Computed values

Within SCAN+rVV10, Hf2Ta5C7 (space group R-3m, #166) is found to have an electronic DOS in a window of about ±0.4 eV centered on the Fermi energy of 0.271 states/eV per atom. Within PET-MAD-S 1.6 (machine-learned potential), a (110)-oriented strontium hexafluorogermanate surface (space group Fm-3m, #225) (8.9 Å thick film) is found to have a surface formation energy of 0.6 J m⁻². A neutral H interstitial in RhPd3 (space group Pm-3m) (32-atom cell, Pd-rich) was studied in PET-OMAD-S (machine-learned potential), where its formation energy E_f equals -0.1 eV. a (10-10)-oriented Ga5AlN3As3 surface (space group P31m, #157) (5.3 Å thick film) was studied in r²SCAN, where its ionization energy equals 5.3 eV. IrIn2 (space group I4/mcm) was studied in r²SCAN, where its electronic DOS in a window of about ±0.2 eV centered on the Fermi energy equals 0.461 states/eV per atom. Within r²SCAN, a (001)-oriented SrY2F8 surface (space group C2, #5) (5.1 Å thick film) is found to have an ionization energy of 8.6 eV. Within PBEsol+DMFT, a (001) film of Nb2Cu (about 9 Å thick, with V for the outermost Nb) is found to have a maximum long-time d-shell magnetic moment in the paramagnetic phase of 1.728 μ_B and a largest unscreened (instantaneous) d-shell local moment of 2.487 μ_B. In the lab, GaF3 (R-3c) shows a band gap of 9.8 eV. Within GW (G0W0@r²SCAN), gallium trifluoride (space group Cmcm, #63) is found to have a computed largest eigenvalue gap in the neighborhood of the Fermi level of 9.811 eV and a computed gap between the highest occupied and lowest unoccupied levels of 9.811 eV.